Calculated properties

Q: What does r²SCAN+rVV10//rev-vdW-DF2 give for CH3N(CH)CH(ads) on Mo(110) (remark: the same calculation in rev-vdW-DF2 missed its lab check)?
A: The formation energy taking CH4(g), NH3(g) and H2(g) as reference states is 2.59 eV.

Q: What does RPBE//rev-vdW-DF2 give for Ru(C2H4)(ads) on Ru(10-15) (remark: the same calculation in rev-vdW-DF2 missed its lab check)?
A: The formation energy with Ru(s), CH4(g) and H2(g) as reference states is 1.75 eV.

Q: What does DFT-HSE06 give for a single Cl-for-O substitution in amorphous-phase InGaZnO4 (mean over sites, EF = Ec, versus ½Cl2 and ½O2) (remark: a learned potential made the glass; not checked against measurements)?
A: The formation energy at charge +1 is 1.84 eV.

Task: estimate the DFT-HSE06 result for interstitial H near the interface of SiO2 on Si0.75Ge0.25(110) strained to Si (0.1 Å into the Si0.75Ge0.25 from interface 2, bonded to 1 O at charge +1, bonded to 1 Si at charge -1, Fermi level at the VBM of Si0.75Ge0.25, against H2 molecules) (remark: one site in one model; not checked against measurements).
Answer: formation energy of the defect with charge q = 0 1.47 eV and formation energy of the defect with charge q = -1 1.70 eV

Task: estimate the r²SCAN+rVV10//rev-vdW-DF2 result for CH3C(CH2)N on Si-terminated CoSi2(111) (remark: the same calculation in rev-vdW-DF2 missed its lab check).
Answer: formation energy taking CH4(g), NH3(g) and H2(g) as reference states 2.35 eV

Q: What does r²SCAN+rVV10//rev-vdW-DF2 give for Ta((CH3)3CN)(N(CH3)2) adsorbed on Al-terminated Al3Ta(110) (remark: the same calculation in rev-vdW-DF2 missed its lab check)?
A: The E_f (vs. Ta(s), CH4(g), NH3(g), H2(g)) is 3.50 eV.

Q: What does optB88-vdW//rev-vdW-DF2 give for SiCl3 on Si-terminated Mo5Si3(110) (remark: the same calculation in rev-vdW-DF2 missed its lab check; some starts fell apart, so it may be short-lived)?
A: The formation energy taking HCl(g), SiH4(g) and H2(g) as reference states is -3.65 eV.

Q: What does RPBE//rev-vdW-DF2 give for Ni(CO)3/NiSi(010) (Ni/Si-terminated, axis convention b < a < c) (remark: the same calculation in rev-vdW-DF2 missed its lab check)?
A: The E_f (vs. Ni(s), CH4(g), H2O(g), H2(g)) is 5.33 eV.

Q: What does optB88-vdW//rev-vdW-DF2 give for Rh(C2H5)(CO)2(ads) on Rh(111) (remark: the same calculation in rev-vdW-DF2 missed its lab check)?
A: The E_f (vs. Rh(s), CH4(g), H2O(g), H2(g)) is 3.21 eV.

Q: What does HISS give for F on O's site in amorphous In-Ga-Zn oxide (In:Ga:Zn = 5:1:6) (at an O site originally bonded to Zn at 2.02 Å, In at 2.14 Å, Zn at 2.24 Å, In at 2.36 Å, Fermi level at the conduction band minimum, against ½F2 and ½O2) (remark: a learned potential made the glass; not checked against measurements; one site in one model; the ion has left its site, so it's more like an interstitial near a neutral vacancy)?
A: The formation energy at charge -1 is -0.15 eV.

Q: What does r²SCAN+rVV10//rev-vdW-DF2 give for surface-bound CCHCHC on aluminum-terminated θ-CuAl2(001) (remark: the same calculation in rev-vdW-DF2 missed its lab check)?
A: The formation energy (reference species: CH4(g), H2(g)) is 6.07 eV.

Task: estimate the rev-vdW-DF2 result for SiH3 adsorbed on Si-terminated IrSi(011) (axes b < a < c) precovered with 3.2 (Cp) per nm² (1.57 nm² cell) (remark: this method missed its lab check on clean surfaces).
Answer: formation energy (reference species: SiH4(g), H2(g)) -1.62 eV

Task: estimate the r²SCAN+rVV10//rev-vdW-DF2 result for SiCl adsorbed on Si-terminated C54-TiSi2(111) precovered with 17.6 Si per nm² (1.36 nm² cell) (remark: the same calculation in rev-vdW-DF2 missed its lab check on clean surfaces; the surface itself rearranges; the layer rearranges into a lower form than its reference; an adsorbed state may be short-lived; the layer has a lower arrangement that the search missed; the search may have missed a lower arrangement of the layer).
Answer: formation energy taking SiH4(g), HCl(g) and H2(g) as reference states -1.25 eV and adsorption energy relative to that on the clean surface (positive = destabilized) -0.34 eV

Task: estimate the r²SCAN+rVV10//rev-vdW-DF2 result for CH3N(CH)CH2 adsorbed on Cu(111) (remark: the same calculation in rev-vdW-DF2 missed its lab check).
Answer: formation energy taking CH4(g), NH3(g) and H2(g) as reference states 4.43 eV

Q: What does DD-PBE0 give for fluorine substituting for oxygen in amorphous indium gallium oxide with In:Ga = 3:1 (O site originally coordinated by two Ga (1.93, 1.93 Å) and one In (2.13 Å), Fermi level at the CBM, referenced to ½F2 and ½O2) (remark: a learned potential made the glass; not checked against measurements; one site in one model)?
A: The formation energy at charge +1 is -1.09 eV and the formation energy at charge -1 is 2.15 eV.

Task: estimate the RPBE//rev-vdW-DF2 result for Ta(N(CH3)2)5(NH2) adsorbed on N-terminated ε-TaN(10-11) (remark: the same calculation in rev-vdW-DF2 missed its lab check; some starts fell apart, so it may be short-lived).
Answer: E_f (vs. Ta(s), CH4(g), NH3(g), H2(g)) 12.12 eV

Task: estimate the HISS result for a vacant S site near the amorphous SiO2/monolayer MoS2 interface (1.5 Å into the monolayer MoS2 from interface 2, at a site bonded to 3 Mo, Fermi level at the VBM of monolayer MoS2, against orthorhombic S8) (remark: one site in one model; a nearby site is lower; the defect moves or rebonds away from this site; not converged with the cell's size; a broken-symmetry spin state; not checked against measurements).
Answer: formation energy of the defect with charge q = -1 4.32 eV

Q: What does DFT-r2SCAN give for a silicon vacancy (V_Si) in the vicinity of the Si(110)-SiO2 interface (1.0 Å into the Si from interface 1, at a site bonded to 1 O + 3 Si, Fermi level at the VBM of Si, against Si) (remark: one site in one model; includes a wider rearrangement of the stack; not checked against measurements)?
A: The formation energy of the defect with charge q = +1 is 2.08 eV, the formation energy of the defect with charge q = 0 is 2.06 eV, the formation energy of the defect with charge q = -1 is 2.85 eV and the formation energy of the defect with charge q = -2 is 4.03 eV.

Q: What does DFT-HSE06 give for a water interstitial (H2O or 2 OH) in amorphous In-Ga-Zn oxide of atomic ratio In:Ga:Zn = 4:2:3 (at a site beside a void where it rests at charge 0 as two hydroxyls, with O bonded to In at 2.19 Å, In at 2.19 Å, Ga at 2.29 Å, and O bonded to In at 2.13 Å, In at 2.16 Å, Fermi level at the conduction band minimum, against water vapour) (remark: a learned potential made the glass; not checked against measurements, and a related check on crystals missed; without dispersion; one site in one model)?
A: The formation energy at charge 0 is -0.46 eV.

Q: What does optB88-vdW//rev-vdW-DF2 give for MoF on Si-terminated Mo3Si(110) (remark: the same calculation in rev-vdW-DF2 missed its lab check)?
A: The formation energy with Mo(s), HF(g) and H2(g) as reference states is -0.54 eV.

Q: What does RPBE//rev-vdW-DF2 give for CH2NCH adsorbed on Ir(111) (remark: the same calculation in rev-vdW-DF2 missed its lab check)?
A: The formation energy taking CH4(g), NH3(g) and H2(g) as reference states is 3.16 eV.

Q: What does DFT-r2SCAN give for holes self-trapped as a peroxide in the +2 charge state in amorphous indium gallium oxide (In:Ga atomic ratio 1:1) (avg. of sites at the VB top, EF at the CB bottom, vs. perfect film) (remark: a learned potential made the glass; not checked against measurements, and a related check on crystals missed)?
A: The formation energy at charge +2 is 2.83 eV.

Task: estimate the DFT-HSE06 result for interstitial F in amorphous In-Ga-Zn-O with an In:Ga:Zn atomic ratio of 2:1:2 (mean over 4 sites with 1 In + 2 Zn around the defect's anion, Fermi level at the conduction band minimum, against ½F2) (remark: a learned potential made the glass; not checked against measurements).
Answer: formation energy at charge -1 -2.90 eV

Task: estimate the DD-PBE0 result for interstitial O in amorphous In-Ga-O with an In/Ga atomic ratio of 1/2 (peroxo site, q = 0 geometry: d(O–Ga) = 1.95 Å, d(O–In) = 2.25 Å, d(O′–Ga) = 1.97 Å, d(O′–In) = 2.30 Å, EF = EC, vs. ½O2) (remark: a learned potential made the glass; not checked against measurements, and a related check on crystals missed; one site in one model; includes a lasting rearrangement of the glass).
Answer: formation energy at charge -2 -2.32 eV